Calculations on CdZn₃S₃Te (P3m1, trigonal) with PET-OMAD-S+D3(BJ) (machine-learned potential) (remark: without LO-TO splitting) yield a top optical phonon of 337 cm⁻¹.

With MACE-MPA-0 (machine-learned potential), we obtain for ZnCdAl₂Ga₂O₈ (C2/m, monoclinic) a bulk modulus of 178 GPa.

With r2SCAN0, we obtain for MgZnCd₅Te₇ (Cm, monoclinic) a calculated band gap of 2.75 eV.

Calculations on InAl₄SbAs₄ (R3m, rhombohedral) (+0.5% biaxial strain in the (11-20) plane) with HSEsol+SOC yield a calculated smallest direct gap of 1.125 eV, an energy relative to the unstrained cell of 0.561 meV/atom and a mean in-plane stress, positive in tension of 0.722 GPa.